Calculated properties

amorphous In-Ga-Zn oxide (In:Ga:Zn = 1:3:2), Ga atom (bonded to 5 O; to 4 O without the defect; 3.24 Å from the defect) at an O vacancy holding one H (charge +1; as H on metal; the missing O was bonded to 1 In and 2 Ga; nearest metals Ga at 1.8 Å, In at 2.1 Å, Ga at 2.8 Å, Ga at 3.2 Å and Ga at 3.2 Å) / LAK on r2SCAN geometries (remark: such values missed their lab check; a learned potential made the glass) / ⁷¹Ga quadrupole coupling constant (C_Q) -11.1 MHz